Calculated properties

Compound  Symmetry  System  Method  Remark  Result
Ir3Hf2Ca  P4/mmm, tetragonal  (001) surface plane  PET-MAD, on structures that it relaxed and DFT didn't  on (001)  H2O dissociation barrier starting from the gas-phase molecule, with energies and relaxed structures from a machine-learned interatomic potential 0.00 eV
Ta2ZrC3  P-3m1, trigonal  (10-12) surface plane  PET-MAD, on structures that it relaxed and DFT didn't  on (10−12), with the saddle 0.41 eV below the gas  H2O dissociation barrier starting from the gas-phase molecule, with energies and relaxed structures from a machine-learned interatomic potential 0.00 eV
CuTbSi2  Cmcm, orthorhombic  (150) surface plane  PET-MAD, on structures that it relaxed and DFT didn't  on (150), with the saddle 0.28 eV below the gas  H2O dissociation barrier starting from the gas-phase molecule, with energies and relaxed structures from a machine-learned interatomic potential 0.00 eV
bismuth oxytelluride  I4/mmm, tetragonal  (100) surface plane  PET-MAD, on structures that it relaxed and DFT didn't  on (100), O next to Bi, H to Te  H2O dissociation barrier starting from the gas-phase molecule, with energies and relaxed structures from a machine-learned interatomic potential 0.52 eV; MLIP activation barrier Ea for dissociation of adsorbed H2O at MLIP-optimized geometries 1.30 eV; transition-state energy ETS for dissociative adsorption of H2O (ML force field for both relaxation and energies) 0.518 eV; MLIP energy of adjacent coadsorbed H2O fragments (MLIP-relaxed structures) 0.42 eV
W2Si  Fddd, orthorhombic  (101) surface plane  PET-MAD, on structures that it relaxed and DFT didn't  on (101), with the saddle 0.49 eV below the gas  H2O dissociation barrier starting from the gas-phase molecule, with energies and relaxed structures from a machine-learned interatomic potential 0.00 eV
tapiolite iron(II) tantalate  -  (110) surface plane  PET-MAD, on structures that it relaxed and DFT didn't  on (110), O next to Ta, H to O  H2O dissociation barrier starting from the gas-phase molecule, with energies and relaxed structures from a machine-learned interatomic potential 0.05 eV; MLIP activation barrier Ea for dissociation of adsorbed H2O at MLIP-optimized geometries 1.64 eV; transition-state energy ETS for dissociative adsorption of H2O (ML force field for both relaxation and energies) 0.05 eV; MLIP energy of adjacent coadsorbed H2O fragments (MLIP-relaxed structures) -0.07 eV
Sn3Ti2O10  Cmm2, orthorhombic  (010) surface plane  PET-MAD, on structures that it relaxed and DFT didn't  on (010), with the saddle 0.95 eV below the gas  H2O dissociation barrier starting from the gas-phase molecule, with energies and relaxed structures from a machine-learned interatomic potential 0.00 eV
NbRuO4  I41md, tetragonal  (100) surface plane  PET-MAD, on structures that it relaxed and DFT didn't  on (100), with the saddle 0.31 eV below the gas  H2O dissociation barrier starting from the gas-phase molecule, with energies and relaxed structures from a machine-learned interatomic potential 0.00 eV
AlFe6Ge  P4/mmm, tetragonal  (112) surface plane  PET-MAD, on structures that it relaxed and DFT didn't  on (112), O next to Al, H to Al and Fe  H2O dissociation barrier starting from the gas-phase molecule, with energies and relaxed structures from a machine-learned interatomic potential 0.10 eV; MLIP activation barrier Ea for dissociation of adsorbed H2O at MLIP-optimized geometries 0.50 eV; transition-state energy ETS for dissociative adsorption of H2O (ML force field for both relaxation and energies) 0.10 eV
GaTi3N  Pm-3m, cubic  (100) surface plane  PET-MAD, on structures that it relaxed and DFT didn't  on the TiGa side of (100), with the saddle 0.35 eV below the gas  H2O dissociation barrier starting from the gas-phase molecule, with energies and relaxed structures from a machine-learned interatomic potential 0.00 eV
IrMgO4  Cmmm, orthorhombic  (010) surface plane  PET-MAD, on structures that it relaxed and DFT didn't  on (010), nearest to O  H2O dissociation barrier starting from the gas-phase molecule, with energies and relaxed structures from a machine-learned interatomic potential 0.74 eV; MLIP activation barrier Ea for dissociation of adsorbed H2O at MLIP-optimized geometries 1.46 eV; transition-state energy ETS for dissociative adsorption of H2O (ML force field for both relaxation and energies) 0.74 eV
IrTaTi4  C2/m, monoclinic  (010) surface plane  PET-MAD, on structures that it relaxed and DFT didn't  on (010), with the saddle 0.86 eV below the gas  H2O dissociation barrier starting from the gas-phase molecule, with energies and relaxed structures from a machine-learned interatomic potential 0.00 eV
BiNi2Y2  Cmmm, orthorhombic  (010) surface plane  PET-MAD, on structures that it relaxed and DFT didn't  on (010), with the saddle 0.47 eV below the gas  H2O dissociation barrier starting from the gas-phase molecule, with energies and relaxed structures from a machine-learned interatomic potential 0.00 eV